Simulation summary

When AuRu11O48 (space group P1) is calculated with HSE, the theoretical bandgap is 2.02 eV.